First-principles data

LiCuGa₂Se₂S₂ (C2), +2.4% biaxial strain in the (010) plane, other dimensions held
functional: HSE06 hybrid DFT
calculated energy gap: 2.34 eV

monoclinic arsenic triselenide (P2₁/c), -3% uniaxial strain along [001], other dimensions held
functional: DFT-LDA
calculated energy gap: 1.04 eV
measured: unstrained As2Se3 (P21/c): band gap = 1.8 eV

In₂GaBSb₂As₂ (Pmm2), on the lattice of In2GaBSb2P2
functional: HSE06 hybrid DFT
calculated energy gap: 0.00 eV

ZrTi₅N₆ (P-3m1)
functional: WC
calculated energy gap: 0.00 eV

Cd₄SnS₅ (I4/mmm), at 1 GPa
functional: HSE06 hybrid DFT
calculated energy gap: 0.00 eV

KBa₂SbO (P4/mmm)
functional: HSE06 hybrid DFT
calculated energy gap: 0.87 eV

WSTe (R3m)
functional: HSE06+D3(BJ)
calculated energy gap: 0.75 eV

Zn2SnSe3S (Cm)
functional: HSE06 hybrid DFT
calculated energy gap: 2.19 eV

In₅P₃AsSb (Cm), +2.25% biaxial strain in the (001) plane
functional: GW (G0W0@HSE06)
calculated energy gap: 0.57 eV

VMoP₂ (P-3m1)
functional: r2SCAN meta-GGA
calculated energy gap: 0.00 eV

magnesium oxide (P3m1)
functional: QSGW
calculated energy gap: 7.66 eV
measured: MgO (rock salt, Fm-3m): band gap = 7.7 eV

Mg5S3SeTe (Imm2), at 0.5 GPa
functional: HSE06 hybrid DFT
calculated energy gap: 2.57 eV